DFT results

We ran DFT-LDA on Ti3NbFe2 (space group P4/mmm) and found that its formation energy is -0.35 eV atom⁻¹.
When CuGe (space group P213) is calculated with PET-OMat-S (machine-learned potential), the formation energy is 0.18 eV atom⁻¹.
We ran DFT (PBEsol) on Ag3HfBr7 (space group Cm) and found that its formation energy is -0.88 eV atom⁻¹.
We ran DFT-LDA on PdCoNiSi6 (space group Imm2) (remark: doubtful: it includes the strain energy of another functional's geometry) and found that its formation energy is -0.47 eV atom⁻¹.
When Ba2NiO4 (space group Fd-3m) is calculated with optB88-vdW (remark: doubtful: it includes the strain energy of another functional's geometry), the formation energy is -1.78 eV atom⁻¹.
We ran DFT-LDA on full-Heusler TiFe2Ge and found that its formation energy is -0.65 eV atom⁻¹.
We ran RPA@r²SCAN on InSbF6 (space group R-3) and found that its formation energy is -2.29 eV atom⁻¹.
We ran DFT (PBEsol) on VMoPt4 (space group Pmmm) and found that its formation energy is -0.49 eV atom⁻¹.
We ran MS2 on HfTaSnTe6 (space group P3m1) (remark: doubtful: it includes the strain energy of another functional's geometry) and found that its formation energy is -0.38 eV atom⁻¹.
We ran PET-OMat-S (machine-learned potential) on MoPd3Ni (space group C2/c) and found that its formation energy is -0.06 eV atom⁻¹.
We ran r²SCAN+rVV10 on Bi2Sb2Te3 (space group R-3m) and found that its formation energy is -0.09 eV atom⁻¹.
We ran HSE06+D3(BJ) on MoW3S7Te (space group P3m1) and found that its formation energy is -0.89 eV atom⁻¹.
When Pb4As2O (space group I4mm) is calculated with DFT (PBEsol), the formation energy is -0.19 eV atom⁻¹.
We ran PET-MAD-S 1.6 (machine-learned potential) on CaLaAgSe3 (space group P21/m) and found that its formation energy is -1.72 eV atom⁻¹.
When Ag2CoAu9 (space group C2/m) is calculated with MACE-MPA-0 (machine-learned potential), the formation energy is 0.05 eV atom⁻¹.
We ran r²SCAN+rVV10 on Ni3AgCu2Al2 (space group R3m) (remark: doubtful: it includes the strain energy of another functional's geometry) and found that its formation energy is -0.18 eV atom⁻¹.
We ran DFT (PBEsol) on LuCu3P2 (space group P-3m1) and found that its formation energy is -0.57 eV atom⁻¹.
We ran HSE06 hybrid DFT on BaAgBr6 (space group R-3m) (remark: doubtful: it includes the strain energy of another functional's geometry) and found that its formation energy is -0.90 eV atom⁻¹.
We ran rMS-RPBEl on Ti3CoPt2Si3 (space group P3m1) (remark: doubtful: it includes the strain energy of another functional's geometry) and found that its formation energy is -0.45 eV atom⁻¹.
We ran r2SCAN meta-GGA on Ag5SbS4 (space group C2/m) and found that its formation energy is -0.10 eV atom⁻¹.
We ran HSE06 hybrid DFT on La2PdHgSb2O2 (space group P-4m2) (remark: doubtful: it includes the strain energy of another functional's geometry) and found that its formation energy is -1.86 eV atom⁻¹.
When Au2InPd7Sn2 (space group Cm) is calculated with HSE06 hybrid DFT (remark: doubtful: it includes the strain energy of another functional's geometry), the formation energy is -0.48 eV atom⁻¹.
We ran r2SCAN meta-GGA on TaIr3O8 (space group R-3) and found that its formation energy is -1.40 eV atom⁻¹.
We ran HSE06 hybrid DFT on CaZnGa3 (space group I-4m2) and found that its formation energy is -0.40 eV atom⁻¹.
We ran PET-MAD-S 1.6 (machine-learned potential) on Lu4SiGeS2 (space group Cmmm) and found that its formation energy is -1.56 eV atom⁻¹.
When MoTaSeTe3 (space group P3m1) is calculated with HSE06 hybrid DFT (remark: doubtful: it includes the strain energy of another functional's geometry), the formation energy is -0.49 eV atom⁻¹.
We ran HSE06 hybrid DFT on B2Al4As5P (space group P3m1) and found that its formation energy is -0.28 eV atom⁻¹.
When Au2AgSn (space group R3m) is calculated with SevenNet-0 (machine-learned potential), the formation energy is -0.05 eV atom⁻¹.
We ran SevenNet-l3i5 (machine-learned potential) on ScPdGa (space group P63/mmc) and found that its formation energy is -0.83 eV atom⁻¹.
We ran r2SCAN meta-GGA on Hf2Ni6B (space group Fm-3m) and found that its formation energy is -0.43 eV atom⁻¹.
When La4Ag5Au (space group Amm2) is calculated with PBEsol+D3(BJ) (remark: doubtful: it includes the strain energy of another functional's geometry), the formation energy is -0.23 eV atom⁻¹.
When CsPbSiO3F (space group P-6m2) is calculated with DFT (PBEsol), the formation energy is -2.04 eV atom⁻¹.